Computed values

PET-OMAD-S (machine-learned potential) gives AuAg2Zn in P4/mmm an isotropic shear modulus μ (Hill approximation) of 36.44 GPa, a polycrystalline Young's modulus (Hill) of 99.30 GPa, a second-order elastic constant C11 of 153.7 GPa, a second-order elastic constant C12 of 109.5 GPa, a second-order elastic constant C13 of 101.1 GPa and a second-order elastic constant C33 of 154.6 GPa.
MACE-MPA-0 (machine-learned potential) gives MgTa₂S₆ in C2/m an isotropic shear modulus μ (Hill approximation) of 12.50 GPa, a polycrystalline Young's modulus (Hill) of 32.49 GPa, a Poisson's ratio (Voigt–Reuss–Hill average) of 0.300, a speed of sound (longitudinal, polycrystalline) of 3.309 km/s, a shear sound speed (polycrystalline) of 1.769 km/s and a Debye temperature from elastic wave velocities of 196.7 K.
SevenNet-0 (machine-learned potential) gives Pt₄Cu₃ in R3 an isotropic shear modulus μ (Hill approximation) of 38.69 GPa, a polycrystalline Young's modulus (Hill) of 108.5 GPa, a second-order elastic constant C11 of 252.1 GPa, a second-order elastic constant C12 of 156.3 GPa, a second-order elastic constant C13 of 143.2 GPa and a second-order elastic constant C33 of 264.7 GPa.
PET-MAD-S 1.6 (machine-learned potential) gives MgAl₂GeN₄ in I4̄ an isotropic shear modulus μ (Hill approximation) of 116.7 GPa, a polycrystalline Young's modulus (Hill) of 289.2 GPa, a second-order elastic constant C11 of 272.8 GPa, a second-order elastic constant C12 of 141.3 GPa, a second-order elastic constant C13 of 139.7 GPa and a second-order elastic constant C33 of 276.2 GPa.